When a Ga atom (bonded to 4 O; 3.48 Å from the defect) at an O vacancy (charge +2; the missing O was bonded to 1 In, 2 Ga and 1 Zn; nearest metals Ga at 2.2 Å, Ga at 2.2 Å, In at 2.3 Å, Zn at 2.7 Å and In at 3.3 Å) in amorphous InGaZnO4 is calculated with r2SCAN (remark: such values missed their lab check; a learned potential made the glass; the sign means little, as η is near 1), the ⁷¹Ga QCC (C_Q) is 14.2 MHz and the asymmetry parameter η of the electric field gradient tensor is 0.91.